First-principles data

According to DFT-PBEsol, TaCu5 (P-62m) has a mean atomic volume of 12 Å³ per atom.

According to hybrid DFT (HSE06), MnPt₂Sb (I4/mmm) has a D(E) averaged from about 0.2 eV below to about 0.2 eV above EF of 0.334 states/eV per atom, a spin polarization near EF of -13.25 % and a largest atomic spin magnetic moment of 4.200 μ_B.

According to PET-OMat-S (machine-learned potential), Ni₂Pd₄TaV (C222) has a formation enthalpy of -0.3 eV per atom.

According to DFT (r2SCAN), A15 Cr₃Rh (-0.5% biaxial strain in the (001) plane) has a calculated density of 8.930 g/cm^3, an average distance from each atom to its closest neighbor of 2.352 Å, a minimum first-shell distance around Rh of 2.558 Å, a first-shell Rh bond distance (max.) of 2.570 Å and an out-of-plane strain normal to (001) of 0.364 %.

At the HSEsol level, Co₄GeSi (Pmc2₁) (remark: doubtful: the cell isn't fully relaxed) shows a magnetization M of 0.9 μB per atom.

According to hybrid DFT (HSE06), AuCu₂Pd₆Sn₃ (Pmmm) has a mean atomic volume of 16 Å³ per atom.

At the SCAN level, Br₄Cs₂F₂Pb (I4/mmm) (remark: doubtful) shows a hole effective mass (harmonic mean over directions) of 1.207 m_0.

At the HSE06+D3 level, BiBrSe (P3m1) shows a calculated energy gap of 1.9 eV. In the lab, BiBrSe (Pnma) shows an optical gap of 1.54 eV (light polarised E perpendicular to c).

According to PET-OMat-S (machine-learned potential), Hf₂Pt₃Si₄ (P3̄m1) has a C44 of 21.59 GPa, a ν (Hill average) of 0.406, an isotropic aggregate VP of 3.993 km/s, a transverse acoustic velocity vT in polycrystalline form of 1.591 km/s and a Debye temperature (elastic) of 203.5 K.

At the hybrid DFT (HSE06) level, Nb₂VW (P4/mmm) (remark: without LO-TO splitting) shows a highest phonon wavenumber at q = 0 (without LO–TO splitting) of 261 cm-1.

According to DFT-PBEsol, Cs2NiRhS4 (P2/c) has a D(E) averaged from about 0.4 eV below to about 0.4 eV above EF of 0.410 states/eV per atom, a spin polarization near EF of 41.56 % and a largest atomic spin magnetic moment of 0.590 μ_B.

At the DFT (r2SCAN) level, BeCd₅Te₆ (P3m1) (+2.4% biaxial strain in the (11-20) plane) shows an out-of-plane strain normal to (112̄0) of -2.296 %.

At the RPA@r2SCAN level, BrCoTe (P3m1) shows a formation enthalpy of -0.4 eV per atom.

At the PET-OMat-S (machine-learned potential) level, Pd4Co4Si3Ge (Pm) shows a compression modulus of 174 GPa.

According to r2SCAN+D3(BJ), C₅H₇N₁₁O₆ (P1̄) (at 0.5 GPa) (remark: without LO-TO splitting) has a highest phonon wavenumber at q = 0 (without LO–TO splitting) of 3553 cm-1.

At the DFT (r2SCAN) level, CaO₆Sn₂Sr (P4/mmm) shows a unit-cell parameter a of 5.721 Å, a c lattice constant of 4.044 Å, a calculated density of 5.784 g/cm^3 and an average distance from each atom to its closest neighbor of 2.189 Å.

According to DFT (r2SCAN), Al₄BP₅ (I4̄m2) has a transverse acoustic velocity vT in polycrystalline form of 4.917 km/s and a Debye temperature (elastic) of 613.2 K.

At the TASK level, AuGe₂Sr (Cmcm) shows a D(E) averaged from about 0.2 eV below to about 0.2 eV above EF of 0.331 states/eV per atom.

At the DFT-PBEsol level, Cd₃MgS₆Zn₂ (P3m1) shows a calculated density of 4.205 g/cm^3, an average distance from each atom to its closest neighbor of 2.420 Å, a unit-cell parameter a of 3.981 Å, a c lattice constant of 19.69 Å and a ⟨d⟩ from the S site to its 4 NNs of 2.448 Å.

According to mBEEF, Al₂PtRu (Pmmm) (P4/mmm order with 33% unlike pairs) (remark: doubtful: it includes the strain energy of another functional's geometry) has a ΔE relative to the P4/mmm ordered structure (67% unlike pairs) of 38.09 meV atom⁻¹.

At the DFT-PBEsol level, tetragonal GeS₂ (I4̄2d) shows a C33 of 41.09 GPa, a C44 of 25.50 GPa, a ν (Hill average) of 0.230, an isotropic aggregate VP of 3.538 km/s, a transverse acoustic velocity vT in polycrystalline form of 2.095 km/s and a Debye temperature (elastic) of 241.6 K. Measurements on GeS2 (amorphous) find a Debye temperature of 170 K (low-temperature limit).

According to DFT (r2SCAN), NiSSi (Pca2₁) (on the lattice of PtSiS) has a calculated energy gap of 0.4 eV.

At the MACE-MPA-0 (machine-learned potential) level, Fe₂Ni₃PtRe₄ (P4mm) (remark: without LO-TO splitting) shows a highest phonon wavenumber at q = 0 (without LO–TO splitting) of 229 cm-1.

At the DFT (LDA) level, Cd₃MgSeTe₃ (P3m1) shows a hole effective mass (harmonic mean over directions) of 0.197 m_0.